First-principles data

Compound, Case, Functional, Remark, ΔE_rxn (separated reactants → adsorbed products) [eV], "ΔE, separated reactants → separated products [eV]", by-product desorption energy [eV]
a-SiO2 (4.1 OH/nm²), "reaction O-H* + PCl3 → O-PCl2* + HCl, 1.45 nm² cell", rev-vdW-DF2//r²SCAN+rVV10, not checked against measurements; one patch of a glass that a learned potential made; the slab has a lower form, -0.36, -0.04, 0.32